Formula  Symmetry  Method  Result
Ca3UN4  P2/c  r2SCAN + SOC  energy separation of the spin-split valence bands 0.00 meV; spin-splitting parameter α of the valence band 0.00 eV Å; magnitude of the conduction-band spin splitting 0.00 meV; CB spin-splitting coefficient α 0.00 eV Å
Ag2B2SeS3  C2, monoclinic  r2SCAN + SOC  energy separation of the spin-split valence bands 57 meV; spin-splitting parameter α of the valence band 0.46 eV Å; magnitude of the conduction-band spin splitting 0.00 meV; CB spin-splitting coefficient α 0.10 eV Å
Li2Zr2Ir2SnGe  P-4m2, tetragonal  r2SCAN + SOC  energy separation of the spin-split valence bands 30 meV; spin-splitting parameter α of the valence band 0.34 eV Å; magnitude of the conduction-band spin splitting 140 meV
Fr2Pd3S4  Fmmm  r2SCAN + SOC  energy separation of the spin-split valence bands 0.00 meV; spin-splitting parameter α of the valence band 0.00 eV Å; magnitude of the conduction-band spin splitting 0.00 meV; CB spin-splitting coefficient α 0.00 eV Å
Mg4N2S  Cmcm, orthorhombic  r2SCAN + SOC  energy separation of the spin-split valence bands 0.00 meV; spin-splitting parameter α of the valence band 0.00 eV Å; magnitude of the conduction-band spin splitting 0.00 meV; CB spin-splitting coefficient α 0.00 eV Å
Ag2SnTe2Se  Cmc21  r2SCAN + SOC  energy separation of the spin-split valence bands 120 meV; spin-splitting parameter α of the valence band 2.6 eV Å; magnitude of the conduction-band spin splitting 63 meV; CB spin-splitting coefficient α 2.0 eV Å
CsAcO2  R-3m  r2SCAN + SOC  energy separation of the spin-split valence bands 0.00 meV; spin-splitting parameter α of the valence band 0.00 eV Å; magnitude of the conduction-band spin splitting 0.00 meV; CB spin-splitting coefficient α 0.00 eV Å
Ba2YPaO6 (barium yttrium protactinium oxide)  C2/m, monoclinic  r2SCAN + SOC  energy separation of the spin-split valence bands 0.00 meV; spin-splitting parameter α of the valence band 0.00 eV Å; magnitude of the conduction-band spin splitting 0.00 meV; CB spin-splitting coefficient α 0.00 eV Å
Y2CuAuO4 (yttrium copper gold oxide)  P-6m2, hexagonal  r2SCAN + SOC  energy separation of the spin-split valence bands 12 meV; magnitude of the conduction-band spin splitting 0.00 meV; CB spin-splitting coefficient α 0.07 eV Å
Ba3SrMg2Si4O14  Cm, monoclinic  r2SCAN + SOC  energy separation of the spin-split valence bands 13 meV; magnitude of the conduction-band spin splitting 0.00 meV
CsAlH2 (cesium aluminum hydride)  Cmcm, orthorhombic  r2SCAN + SOC  energy separation of the spin-split valence bands 0.00 meV; spin-splitting parameter α of the valence band 0.00 eV Å; magnitude of the conduction-band spin splitting 0.00 meV; CB spin-splitting coefficient α 0.00 eV Å
Na3Bi2ScTe6 (sodium bismuth scandium telluride)  C2/m, monoclinic  r2SCAN + SOC  energy separation of the spin-split valence bands 0.00 meV; spin-splitting parameter α of the valence band 0.00 eV Å; magnitude of the conduction-band spin splitting 0.00 meV; CB spin-splitting coefficient α 0.00 eV Å
C14H9BrOS  P2_1, monoclinic  r2SCAN + SOC  energy separation of the spin-split valence bands 3 meV; magnitude of the conduction-band spin splitting 0.00 meV
AsTeS3  P2_1/c, monoclinic  r2SCAN + SOC  energy separation of the spin-split valence bands 0.00 meV; spin-splitting parameter α of the valence band 0.00 eV Å; magnitude of the conduction-band spin splitting 0.00 meV; CB spin-splitting coefficient α 0.00 eV Å
CrW2TeO12  P1  r2SCAN + SOC  energy separation of the spin-split valence bands 0.00 meV; magnitude of the conduction-band spin splitting 38 meV; CB spin-splitting coefficient α 0.16 eV Å
vacancy-ordered double perovskite Rb2TiCl6  Fm-3m  r2SCAN + SOC  energy separation of the spin-split valence bands 0.00 meV; spin-splitting parameter α of the valence band 0.00 eV Å; magnitude of the conduction-band spin splitting 0.00 meV; CB spin-splitting coefficient α 0.00 eV Å
FrTlS (francium thallium sulfide)  Pnma, orthorhombic  r2SCAN + SOC  energy separation of the spin-split valence bands 0.00 meV; spin-splitting parameter α of the valence band 0.00 eV Å; magnitude of the conduction-band spin splitting 0.00 meV; CB spin-splitting coefficient α 0.00 eV Å
PbTcO4Br  C2/m, monoclinic  r2SCAN + SOC  energy separation of the spin-split valence bands 0.00 meV; spin-splitting parameter α of the valence band 0.00 eV Å; magnitude of the conduction-band spin splitting 0.00 meV; CB spin-splitting coefficient α 0.00 eV Å
C22H12Cl2  P2_1/c, monoclinic  r2SCAN + SOC  energy separation of the spin-split valence bands 0.00 meV; spin-splitting parameter α of the valence band 0.00 eV Å; magnitude of the conduction-band spin splitting 0.00 meV; CB spin-splitting coefficient α 0.00 eV Å
KSrTaS4 (potassium strontium tantalum sulfide)  P2_1/m, monoclinic  r2SCAN + SOC  energy separation of the spin-split valence bands 0.00 meV; spin-splitting parameter α of the valence band 0.00 eV Å; magnitude of the conduction-band spin splitting 0.00 meV; CB spin-splitting coefficient α 0.00 eV Å
NaBa4Bi3O12  Im-3m  r2SCAN + SOC  energy separation of the spin-split valence bands 0.00 meV; spin-splitting parameter α of the valence band 0.00 eV Å; magnitude of the conduction-band spin splitting 0.00 meV; CB spin-splitting coefficient α 0.00 eV Å
C9H14N2O2  P21  r2SCAN + SOC  energy separation of the spin-split valence bands 2 meV; magnitude of the conduction-band spin splitting 1 meV
RbWSbO6  Ima2, orthorhombic  r2SCAN + SOC  energy separation of the spin-split valence bands 0.00 meV; magnitude of the conduction-band spin splitting 32 meV; CB spin-splitting coefficient α 0.26 eV Å
Na2UO4 (sodium uranium oxide)  Cmmm, orthorhombic  r2SCAN + SOC  energy separation of the spin-split valence bands 0.00 meV; spin-splitting parameter α of the valence band 0.00 eV Å; magnitude of the conduction-band spin splitting 0.00 meV; CB spin-splitting coefficient α 0.00 eV Å